First-principles data

Compound, Space group, Case, Functional, Remark, Result
α-AlF3(01-12) plus one AlF3 unit, -, "ligand transfer F* + Zn(acac)2 → acac* + ZnF(acac), which hands acac to the added Al atom (originally bonded to 5 F), cell area 1.92 nm²", r2SCAN+rVV10, not checked against measurements; the product has a lower form, ΔE_rxn from the most strongly bound state found to the separated products 3.26 eV
Al on Ga's site with added F near the interface of amorphous HfO2 on amorphous InGaZnO4, -, 6.4 Å into the amorphous InGaZnO4 from interface 1, HISS, one site in one model; not checked against measurements, passivation energy with respect to molecular F2 for EF at midgap of amorphous InGaZnO4 (exothermic < 0) -1.65 eV; ΔE of the reaction defect + HF → passivated defect + 1/2 H2 at EF = midgap of amorphous InGaZnO4 (ΔE < 0 exothermic) 1.39 eV
bilayer of GaSe-type GaInS2 (S-In-Ga-S from the bottom) on ZrS2 with its upper layer shifted 5/6 of the cell's long diagonal from AbC CbbC stacking, -, "bottom-to-top lettering, capital letters mark anions, one common strained lattice for all layers, AbC AccA registry at 1/3", r2SCAN+rVV10, not checked against measurements, energy relative to AbC AccA stacking 46.37 meV per unit cell; vertical distance between the nearest atomic planes of adjacent layers 3.392 Å; ΔV (top vacuum − bottom vacuum) 467.6 mV
H loss from SiH3Cl* to give SiH2Cl* and H* on the Si-terminated (112) facet of tetragonal-phase WSi2 already carrying 8.0 Cl adatoms per nm², -, A = 1.24 nm², rev-vdW-DF2, "this method missed its lab check on clean surfaces' barriers; the surface itself rearranges; the layer rearranges into a lower form than its reference; the layer rearranges into a higher form than its reference, and a lower one may exist; the layer has a lower arrangement that the search missed; may include a further rebuilding of the surface", reverse reaction barrier with respect to separately adsorbed products 1.25 eV
4H-SiC, P63mc, "Os on Si's site, 4H polytype, charge -1, spin 1/2, on the hexagonal site of Si, about Cs symmetry, nucleus: Os with 4 C at 2.00 to 2.06 Å, part of the defect and with the most spin", r2SCAN on HSE06 geometries, -, atomic spin population (Voronoi partitioning) 0.351 electrons
tin adatom on tantalum (110), -, -, r2SCAN+rVV10, this method missed its lab check on barriers, lowest-barrier direction's hop activation energy 0.272 eV
reaction Ir(C2H4)2(Cp)* → Ir(C2H4)(Cp)* + C2H4* on Ir(211) precovered with 7.7 CO per nm², -, A = 1.82 nm², harmonic transition-state theory on r2SCAN+rVV10//rev-vdW-DF2, "the same calculation in rev-vdW-DF2 missed its lab check on clean surfaces' barriers; may be too fast, as any rise to the separated fragments isn't counted", log₁₀ of the forward rate constant kf (s⁻¹) at 200 °C 11.8; log₁₀ of the forward rate constant kf (s⁻¹) at 300 °C 12.0; log₁₀ of the forward rate constant kf (s⁻¹) at 400 °C 12.2
first transition state in the aqueous cleavage of the Si-O bond of Si(OH)2-O in the ring Si(OH)2O(SiH2O)2 (a cluster model of strained SiO2) by HF with HCl, -, "3 further explicit waters, etchant at 1 mol/L, its parts already together, associative path; at this point: Si-F forms and H transfer", ωB97M-V/SMD//B3LYP-D4, -, "Wiberg bond index (WBI) for the Si-O bond to the departing group 0.69; q_IAO(central Si) 1.91 e; leaving-oxygen IAO charge -1.02 e; WBI(Si–F, forming) 0.23"
the reaction Ni(CH3CH(CH2)CH3)(tmeda)Cl* → Ni(CH3C(CH2)CH3)(tmeda)Cl* + H* on Al-terminated Ni2Al3(10-11), -, tmeda: tetramethylethylenediamine, harmonic transition-state theory on rev-vdW-DF2, this method missed its lab check on barriers; further bonds break past the saddle, log₁₀ of the forward rate constant kf (s⁻¹) at 200 °C 5.6; log₁₀ of the forward rate constant kf (s⁻¹) at 300 °C 6.9; log₁₀ of the forward rate constant kf (s⁻¹) at 400 °C 7.9
the reaction CH3CH2OH* → CH3CH2O* + H* on Ru(0001) precovered with 2.9 CH2CHCH2 per nm², -, 1.02 nm² cell, harmonic transition-state theory on r2SCAN+rVV10//rev-vdW-DF2, the same calculation in rev-vdW-DF2 missed its lab check on clean surfaces' barriers; any barrier to entering the layer is left out, "log10 of the reactive sticking coefficient at 300 °C, neglecting site blocking by the layer -0.7"
reaction SiCl4* → SiCl3* + Cl* on Si-terminated C54-TiSi2(111) precovered with 3.3 (Cp) per nm², -, A = 1.82 nm², RPBE//rev-vdW-DF2, "the reactant is unbound in this method, so this means little", activation barrier relative to the adsorbed reactant 1.93 eV
A-type La2O3, -, "complex of the H interstitial and Ge at the La position (H_i–Ge_La), charge +1, spin 1/2, about Cs symmetry, nucleus: La with 7 O at 2.34 to 2.66 Å, 3.45 Å from the atom with the most spin", r2SCAN on HSE06 geometries, this charge is never the stable one, atomic spin population (Voronoi partitioning) 0.005 electrons
amorphous phase of Na2Si2O5, -, "one N2 molecule, at one cell's bottleneck, in a ring of 4 Na, 3 Si and 7 O atoms, centred 1.28 Å from the nearest atom of the undisturbed glass, closest contact N to Na 2.48 Å", PBE0-D3(BJ) on r2SCAN+rVV10 geometries, not checked against measurements; a learned potential made the glass; bonds of the glass change; a lower path may be missing, "permeation barrier (highest point on the lowest-barrier path through the glass, relative to the free gas) 1.54 eV; migration barrier from the lowest-energy site to the highest saddle point on the most favorable path through the glass 1.53 eV"
"bare WC(0001), ending in W", -, "ordered monolayer of the phosphonic acid C12H27O3P (R-PO(OH)2 → RPO3H* + ½ H2, R = dodecyl), surface density 3.9 molecules per nm², 2 in each cell", r2SCAN+rVV10 on rev-vdW-DF2 geometries, this kind of calculation missed its lab check; such changes were mostly too negative, ΔΦ -2.90 eV
"Si–O bond-breaking reaction in H3PO4-assisted aqueous hydrolysis of a low-k organosilicate, modeled by the Si(CH3)(OH)2-OH cluster", -, "1 M etchant, 3 more waters treated explicitly, associative channel", ωB97M-V/C-PCM//B3LYP-D4, this method missed its lab check, "Gibbs energy of activation at 25 °C taken as the largest increase from the reactants or any preceding minimum 89.7 kJ mol⁻¹; log10 k (Eyring, per bond, k in s⁻¹, 25 °C, 1 M etchant) -2.9"
an In vacancy near the interface of pseudomorphic In0.5Ga0.5As on InP(001), -, "3.7 Å into the InP from interface 1, at a site bonded to 4 P", DFT (r2SCAN), one site in one model; shallow levels aren't counted; the defect moves or rebonds away from this site, "q (E_VBM ≤ EF ≤ E_CBM, In0.5Ga0.5As) 1 e"
gaseous BI, -, name: boron monoiodide, G0W0@ωB97X-D3(BJ)//ωB97X-D3(BJ), not checked against measurements, "EB of occupied level 4 (numbered from the HOMO, degenerate levels grouped) 22.3 eV"
a-InGaO (In:Ga = 3:1), -, "Ga atom (neighbours O at 1.86, 1.98, 1.98, 1.98 and 2.03 Å; nearest metal In at 2.83 Å), melt-quench model no. 7, without defects", r2SCAN ΔSCF, not checked against measurements; a learned potential made the glass, "EB(Ga 2p) − ⟨EB(Ga 2p, defect-free film)⟩ 0.21 eV"
MoSi2, I4/mmm, "free-standing 1.19 nm thick (101) film, 12 atomic layers, both faces Si-terminated and cut 0.99 Å above the next Mo layer, with 7.4 Cl atoms/nm² adsorbed in an ordered layer on the top face", DFT (r2SCAN), -, "relaxed d_1,2 (top layer = 1) 0.777 Å; relaxed d_2,3 (top layer = 1) 0.988 Å; relaxed d_3,4 (top layer = 1) 0.938 Å"
bare β-Ga2O3(010), -, "C atom (in C2H6N; bonded to 3 H and N; one of 2 alike) of reacted SiMe2(NMe2)2 (split into C4H12NSi (on Ga and O) and C2H6N (on Ga)), coverage 0.73 per nm²", PBEsol ΔSCF on r2SCAN+rVV10 geometries, "its lab check passed, but had no case like this; the surface is metastable, as it has a lower form; other products may be lower", "C 1s BE (vs. E_vac of the adsorbate-free surface, one-point calibration to experiment) 291.22 eV"
monoclinic ZrO2, P21/c, "Ge on Zr's site next to Nb on Zr's site, charge -2, spin 1/2, about C1 symmetry", hybrid DFT (HSE06), -, total spin-up minus spin-down population of the Ge atoms 0.00 electrons; total spin-up minus spin-down population of the Nb atoms 0.76 electrons; total spin-up minus spin-down population of the O atoms 0.19 electrons; total spin-up minus spin-down population of the Zr atoms 0.05 electrons
W, "Pm-3n, No. 223", "vacancy-trapped sulfur, lowest-energy W site, thermal-equilibrium vacancies, p(S2) = 1 bar, no compound formed", RPBE on rescaled r2SCAN geometries, not checked against measurements, "log₁₀ ceq (dissolved S atoms per host atom, T = 100 °C) -27.2; log₁₀ ceq (dissolved S atoms per host atom, T = 400 °C) -17.0; log₁₀ ceq (dissolved S atoms per host atom, T = 800 °C) -12.2"
[WO(H2PO4)(OH)2(H2O)2] dissolved in water, -, "distorted octahedral, doublet, ligand bound by 1 phosphoryl O, protonated at phosphoryl O ×2; ligand, in any protonation state: phosphate", B3LYP-D4/C-PCM with no outer waters, -, highest harmonic frequency 3797 cm⁻¹
the aqueous cleavage of the Nb-O bond of NbO(OH)2-ONbO(OH)2 (a cluster model of Nb2O5) by F⁻, -, "3 further explicit waters, etchant at 1 mol/L, a path on which the metal first binds the new group", ωB97M-V/SMD//B3LYP-D4, "this method missed its lab check; no saddle was found, so a constrained structure stands in for it; includes the metal's uptake of water; the metal may hold too few waters; forms with a further bridge, which can be much lower, were left out", Gibbs free energy change ΔG on going from the separated reactants to the second TS (Nb–O scission) at 25 °C -18.2 kJ mol⁻¹
"*HCOOH → *CHOH + *O on PF3*-precovered Mo(110), 3.6 PF3* nm⁻²", -, A = 1.12 nm², rev-vdW-DF2, -, "O–C distance in the transition state, breaking bond 1.95 Å; imaginary frequency of the transition state (magnitude, rigid slab) 266 cm⁻¹; total net Bader charge of the adsorbed species in the TS geometry -1.03 e; ZPE correction to the forward barrier -0.05 eV"
Si(100)-(2×1):H with one H bonded to each Si of every dimer, -, "band of the antisymmetric C-H stretch of CH3 bonded to O (6 modes per cell) at the reacting site after the step Si-H* + Hf(OMe)4 → Si-Hf(OMe)3* + MeOH, simulation cell of 1.2 nm²", r2SCAN+rVV10, the product may have lower forms, minimum harmonic wavenumber among the band's modes 3051 cm⁻¹; highest harmonic frequency in the band 3067 cm⁻¹
unsupported (10-10) nanosheet of 6 cation layers taken from the wurtzite polymorph of AlN (P6_3mc), -, "3×2 cell, bare, 1 Sc_Al per 92 Å² cell, dopants in the outermost cation layer", PBEsol on r2SCAN+rVV10 geometries, not checked against measurements, solution energy (taking up rock-salt ScN and giving off wurtzite AlN) 0.178 eV per Sc; doping-induced change in the vacuum level difference (dopant-side surface minus opposite surface) -0.55 eV
reaction Cu(iPr-amd)* → Cu(CH3CH(CH2)NC(CH3)NCH(CH3)CH3)* + H* on Al-terminated θ-CuAl2(001) precovered with 16.4 H per nm², -, "1.83 nm² cell, iPr-amd: N,N'-diisopropylacetamidinate", harmonic transition-state theory on r2SCAN+rVV10//rev-vdW-DF2, "the same calculation in rev-vdW-DF2 missed its lab check on clean surfaces' barriers; the surface itself rearranges; the layer rearranges into a higher form than its reference, and a lower one may exist; may include a further rebuilding of the surface; any barrier to entering the layer is left out; may be too fast, as any rise to the separated fragments isn't counted", "log10 of the reactive sticking coefficient at 300 °C, neglecting site blocking by the layer 0.0"
amorphous In-Ga oxide (In:Ga = 2:1), -, "O atom (neighbours In at 2.15 Å (which has 5 O), In at 2.21 Å (5 O), In at 2.22 Å (5 O), In at 2.38 Å (6 O); 2.33 Å from the defect) at an O vacancy (charge 0; the missing O was bonded to 2 In and 1 Ga; nearest metals Ga at 1.6 Å, In at 2.0 Å, In at 2.6 Å, In at 3.1 Å and In at 3.4 Å)", LAK ΔSCF on r2SCAN geometries, not checked against measurements; a learned potential made the glass, "EB(O 1s) − ⟨EB(O 1s, defect-free film)⟩ 0.22 eV"
bare Co(0001), -, "F atom (bonded to 3 Co of the surface) of reacted CF2 (split into CF (on Co) and F (on Co)), coverage 1.19 per nm²", PBEsol ΔSCF on r2SCAN+rVV10 geometries, not checked against measurements; other products may be lower, F 1s binding energy shift relative to F bonded to C in gas-phase CF2 (work function of the adsorbate-free surface added) -6.59 eV
sixfold-coordinated site on GaF3(01-12), -, "reaction GaBr* + 2 F* → Ga vacancy + GaF2Br(g) at a top Ga atom (originally bonded to 6 F), cell area 2.01 nm²", ωB97M-V//r2SCAN+rVV10, not checked against measurements, etch product desorption energy 4.19 eV
gas-phase dissociation BCl2(iPr-amd) → BCl(iPr-amd) + Cl, -, "iPr-amd: N,N'-diisopropylacetamidinato", r2SCAN-D4//ωB97X-D3(BJ), not checked against measurements, BDE at 0 K 4.36 eV